Calculated properties

formula & case & functional & remark & harmonic wavenumber [cm-1] \\
\hline
otherwise hydrogen-covered silicon (110) face & band of the Si-H stretch of SiH bonded to Ge and two Si (one mode per cell) at the reacting site after the step Cl* + H* → HCl(g) (at two bonded surface atoms (Ge-Cl and Ge-H)), cell covering 1.3 square nanometres & rev-vdW-DF2 & the product may have lower forms & 2048 \\
monoclinic HfO₂ & Si(Hf)–Al(Hf) pair, charge -1, C1 symmetry, local vibrational mode: the 3rd highest of 3 & RPBE at r²SCAN's lattice & its lab check passed, but had no case like this; may lie within the host's longitudinal optical band & 831 \\